Computed values

When N on O's site in amorphous Ga-Zn oxide (Ga:Zn = 2:1) (mean over sites) is calculated with HISS (remark: a learned potential made the glass; not checked against measurements, and a related check on crystals missed), the incorporation energy of ½N$_{2}$ into the O vacancy (initial charge 0, final charge -1, Fermi energy at the CBM, negative if exothermic) is -1.29 eV and the incorporation energy of ½N$_{2}$ into the O vacancy (initial charge +2, final charge -1, Fermi energy at the CBM, negative if exothermic) is -2.93 eV. When a single Cl-for-O substitution in an amorphous oxide with cation composition In:Ga:Zn = 1:1:2 (where the removed O had bonds to In (2.04 and 2.17 Å) and Zn (2.07 and 2.10 Å)) is calculated with r2SCAN (remark: a learned potential made the glass; not checked against measurements; one site in one model; includes a lasting rearrangement of the glass), the incorporation energy of ½Cl$_{2}$ into the O vacancy (initial charge 0, final charge +1, Fermi energy at the CBM, negative if exothermic) is -2.68 eV.